r2SCAN meta-GGA gives Fᵢ in Y₂Ir₂Si [C2/c] an interstitial fluorine binding energy of 4.11 eV, a ΔV on adding one F atom of 9.5 Å3 and a net cell magnetic moment change ΔM for one added F atom of 0.00 Bohr magnetons.

r2SCAN meta-GGA gives Fᵢ in Fe₂Pd [Fd-3m] (remark: sensitive to the k-mesh) an interstitial fluorine binding energy of -0.06 eV.

revTPSS gives Fᵢ in Ta₃AlC [Cmcm] an interstitial fluorine binding energy of 1.00 eV, a ΔV on adding one F atom of 7.0 Å3 and a net cell magnetic moment change ΔM for one added F atom of 0.00 Bohr magnetons.

BEEF-vdW gives Fᵢ in ScMgAl₂ [P4/mmm] an interstitial fluorine binding energy of 2.67 eV, a ΔV on adding one F atom of 11.6 Å3 and a net cell magnetic moment change ΔM for one added F atom of 0.00 Bohr magnetons.

r2SCAN meta-GGA predicts that Fᵢ in Ni₇B₃ [P6₃mc] has an interstitial fluorine binding energy of -1.15 eV, a ΔV on adding one F atom of 11.2 Å3 and a net cell magnetic moment change ΔM for one added F atom of 0.00 Bohr magnetons.

r2SCAN meta-GGA predicts that Fᵢ in ordered W₀.₈₇₅Mo₀.₁₂₅ [Im-3m] has an interstitial fluorine binding energy of -2.51 eV, a ΔV on adding one F atom of 11.2 Å3 and a net cell magnetic moment change ΔM for one added F atom of 0.00 Bohr magnetons.

r2SCAN meta-GGA predicts that Fᵢ in Ti₂SiC MAX phase has an interstitial fluorine binding energy of 2.29 eV, a ΔV on adding one F atom of 9.9 Å3 and a net cell magnetic moment change ΔM for one added F atom of 0.00 Bohr magnetons.

r2SCAN meta-GGA predicts that Fᵢ in ordered Zr₀.₇₅Ti₀.₂₅N [R-3m] has an interstitial fluorine binding energy of 0.09 eV, a ΔV on adding one F atom of 11.4 Å3 and a net cell magnetic moment change ΔM for one added F atom of 0.00 Bohr magnetons.

r2SCAN meta-GGA gives Fᵢ in ordered Cd₀.₂₅Zn₀.₇₅Se [P-43m] (remark: may include the filling of a band) an interstitial fluorine binding energy of 1.45 eV.

r2SCAN meta-GGA predicts that Fᵢ in alpha-Co [P6₃/mmc] has an interstitial fluorine binding energy of -0.62 eV, a ΔV on adding one F atom of 18.1 Å3 and a net cell magnetic moment change ΔM for one added F atom of 2.88 Bohr magnetons.

r2SCAN meta-GGA gives Fᵢ in Hf₅TiC₅ [C2/m] an interstitial fluorine binding energy of 4.37 eV, a ΔV on adding one F atom of 1.9 Å3 and a net cell magnetic moment change ΔM for one added F atom of 0.00 Bohr magnetons.

r2SCAN meta-GGA predicts that Fᵢ in Ta₃W [Immm] has an interstitial fluorine binding energy of 0.93 eV, a ΔV on adding one F atom of 9.7 Å3 and a net cell magnetic moment change ΔM for one added F atom of 0.00 Bohr magnetons.